{"compound": "OH-terminated α-cristobalite SiO2(101) with 4.9 single Si-OH groups per nm²", "system": "band of the O-H stretch of hydrogen-bonded OH bonded to Si (the lower in wavenumber of 2 such; 2 modes per cell) at the reacting site after the step Ge-O-H* + HfCl4 → Ge-O-HfCl3* + HCl (earlier: GeCl4 binds at O-H and loses Cl as HCl, then H2O replaces the grafted group's Cl with OH, releasing HCl (three times)), 1.6 nm² cell", "method": "GGA-PBEsol", "remark": "such values missed their lab check in r2SCAN+rVV10; the product may have lower forms", "intensity-weighted centroid of the harmonic frequencies [cm-1]": 3220}